{"compound": "FeSi-type OsSi", "space_group": "P213", "system": "(001) surface, 4.7 Å film", "method": "revPBE", "work function [eV]": 4.79}
{"compound": "InAlO3", "space_group": "P63/mmc", "system": "(10-10) facet, t_film = 8.5 Å", "method": "PBE", "surface energy [J/m2]": 0.86}
{"compound": "ordered Ba0.75Sr0.25", "space_group": "Fm-3m", "method": "r2SCAN", "volume [Å³/atom]": 62.5}
{"compound": "ZrNbO4", "space_group": "P-4m2", "system": "fluorine substitutional on oxygen (next to 2 Zr), 1-in-16 replacement", "method": "PBE", "substitution energy [eV]": 0.86}
{"compound": "ordered Na0.5Li0.5TaO3", "space_group": "R3", "method": "PBEsol", "density [g/cm³]": 6.745, "mean distance to the nearest neighbour [Å]": 1.986, "lattice constant a [Å]": 5.284, "lattice constant c [Å]": 14.90, "mean distance from Ta to its 3 nearest neighbours [Å]": 1.920}
{"compound": "CrO3", "space_group": "Ama2", "system": "nitrogen substitutional on oxygen (site 3 of 3), 1-in-24 replacement", "method": "r2SCAN+rVV10", "lattice constant a [Å]": 5.707, "lattice constant b [Å]": 8.269, "lattice constant c [Å]": 4.699, "mean distance from the doped site to its 2 nearest neighbours [Å]": 1.774, "change in volume per atom [%]": 0.938}
{"compound": "CdTeMoO6", "space_group": "P-421m", "system": "two-dimensional crystal, layer count 2", "lab value": "bulk CdTeMoO6 (tetragonal, P-421m): band gap = 3.59 eV", "method": "optB88-vdW", "calculated band gap [eV]": 3.10}
{"compound": "IrCS4", "space_group": "P21/c", "system": "(0 1 0) facet, t_film = 5.7 Å", "method": "PBEsol", "surface energy [J/m2]": 0.59}
{"compound": "NaSbSSe", "space_group": "R3m", "system": "(11-20) surface, 8.1 Å film", "method": "PBE", "electron affinity [eV]": 3.02}
{"compound": "ordered PbS0.8Se0.2", "space_group": "R-3m", "system": "(11-20) facet, t_film = 4.3 Å", "method": "BLYP", "ionization energy [eV]": 4.59}
{"compound": "SnAgLi2", "space_group": "F-43m", "system": "(1 1 0) facet, t_film = 4.7 Å", "method": "PBE", "density of states within about 0.2 eV of the Fermi level [states/eV per atom]": 0.415}
{"compound": "monoclinic Ga2S3", "system": "(0 1 0) facet, t_film = 12.8 Å", "method": "PBE", "ionization energy [eV]": 5.68}